DFT-PBEsol run on Ga1 In2 P2 Sb1 (I-4m2, No. 119) finished: elastic modulus C44 = 33.37 GPa, Poisson's ratio (Voigt–Reuss–Hill average) = 0.299, empirical Vickers hardness estimate = 4.223 GPa, v_L (polycrystal) = 4.372 km/s, v_t (polycrystal) = 2.343 km/s, Debye temperature (elastic) = 262.1 K
PET-OMat-S (machine-learned potential) run on Cd6S3Se2Te (R3m) finished: elastic modulus C44 = 12.90 GPa, Poisson's ratio (Voigt–Reuss–Hill average) = 0.349, v_L (polycrystal) = 3.628 km/s, v_t (polycrystal) = 1.748 km/s, Debye temperature (elastic) = 190.5 K
PET-OMAD-S (machine-learned potential) run on LaIn3Cu4O8 (R-3m) finished: elastic modulus C44 = 12.91 GPa, highest Γ-point phonon frequency of the simulation cell = 670.0 1/cm, Poisson's ratio (Voigt–Reuss–Hill average) = 0.399, v_L (polycrystal) = 4.956 km/s, v_t (polycrystal) = 2.034 km/s, Debye temperature (elastic) = 280.2 K
DFT-PBEsol run on Ge1 H6 K2 (Fm-3m, No. 225) finished: elastic modulus C44 = 12.76 GPa, Poisson's ratio (Voigt–Reuss–Hill average) = 0.253, v_L (polycrystal) = 3.944 km/s, v_t (polycrystal) = 2.269 km/s, Debye temperature (elastic) = 320.0 K
PET-OMat-S (machine-learned potential) run on Co2 Pd1 Pt1 (P4mm, No. 99) finished: elastic modulus C44 = 102.0 GPa, Poisson's ratio (Voigt–Reuss–Hill average) = 0.311, v_L (polycrystal) = 4.772 km/s, v_t (polycrystal) = 2.501 km/s, Debye temperature (elastic) = 351.7 K
DFT-PBEsol run on In5AsSb4 (I-4m2) finished: elastic modulus C44 = 27.51 GPa, Poisson's ratio (Voigt–Reuss–Hill average) = 0.296, empirical Vickers hardness estimate = 3.180 GPa, v_L (polycrystal) = 3.588 km/s, v_t (polycrystal) = 1.930 km/s, Debye temperature (elastic) = 199.3 K
DFT-PBEsol run on F6 Hf1 Mn1 (R-3, No. 148) finished: elastic modulus C44 = 28.13 GPa, maximum spin magnetic moment on a single atom = 4.370 μB, Poisson's ratio (Voigt–Reuss–Hill average) = 0.064, v_L (polycrystal) = 3.149 km/s, v_t (polycrystal) = 2.149 km/s, Debye temperature (elastic) = 270.6 K
PET-OMat-S (machine-learned potential) run on Ca1 Mn3 O6 (R3, No. 146) finished: elastic modulus C44 = 57.48 GPa, Poisson's ratio (Voigt–Reuss–Hill average) = 0.305, v_L (polycrystal) = 7.020 km/s, v_t (polycrystal) = 3.718 km/s, Debye temperature (elastic) = 550.4 K
DFT-PBEsol run on Cu1 Ga1 Hf1 Pd1 (F-43m, No. 216) finished: elastic modulus C44 = 50.89 GPa, Drude ħω_p (rms average over x, y and z) = 4.160 eV, product of resistivity and electron mean free path, averaged over directions = 15.71 10⁻¹⁶ Ω m², Poisson's ratio (Voigt–Reuss–Hill average) = 0.431
PET-MAD-S 1.6 (machine-learned potential) run on BeZn5S4Te2 (P3m1) finished: elastic modulus C44 = 28.86 GPa, Poisson's ratio (Voigt–Reuss–Hill average) = 0.283, v_L (polycrystal) = 4.869 km/s, v_t (polycrystal) = 2.679 km/s, Debye temperature (elastic) = 319.8 K
PET-MAD-S 1.6 (machine-learned potential) run on As1 Rb1 Sn1 (R3m, No. 160) finished: elastic modulus C44 = 20.71 GPa, Poisson's ratio (Voigt–Reuss–Hill average) = 0.215, v_L (polycrystal) = 3.503 km/s, v_t (polycrystal) = 2.109 km/s, Debye temperature (elastic) = 215.3 K
PET-OMat-S (machine-learned potential) run on Ag3 Sc1 Sr2 (P4/mmm, No. 123) finished: elastic modulus C44 = 17.45 GPa, Poisson's ratio (Voigt–Reuss–Hill average) = 0.315, v_L (polycrystal) = 3.312 km/s, v_t (polycrystal) = 1.721 km/s, Debye temperature (elastic) = 191.9 K
PET-OMat-S (machine-learned potential) run on Au3 V4 (P6/mmm, No. 191) finished: elastic modulus C44 = 66.29 GPa, highest Γ-point phonon frequency of the simulation cell = 299.6 1/cm, Poisson's ratio (Voigt–Reuss–Hill average) = 0.308, v_L (polycrystal) = 4.484 km/s, v_t (polycrystal) = 2.362 km/s, Debye temperature (elastic) = 309.9 K
PET-OMat-S (machine-learned potential) run on Ge2 Ni6 Si1 (P-62m, No. 189) finished: elastic modulus C44 = 91.94 GPa, Poisson's ratio (Voigt–Reuss–Hill average) = 0.377, v_L (polycrystal) = 4.838 km/s, v_t (polycrystal) = 2.147 km/s, Debye temperature (elastic) = 317.5 K
PET-OMat-S (machine-learned potential) run on Hg1 Mg1 S2 (P-4m2, No. 115) finished: elastic modulus C44 = 25.72 GPa, Poisson's ratio (Voigt–Reuss–Hill average) = 0.349, v_L (polycrystal) = 3.963 km/s, v_t (polycrystal) = 1.908 km/s, Debye temperature (elastic) = 218.7 K
HSE12 run on MnRuRhGe (F-43m) finished: elastic modulus C44 = 117.0 GPa, maximum spin magnetic moment on a single atom = 4.200 μB, Poisson's ratio (Voigt–Reuss–Hill average) = 0.281, v_L (polycrystal) = 6.013 km/s, v_t (polycrystal) = 3.319 km/s, Debye temperature (elastic) = 461.7 K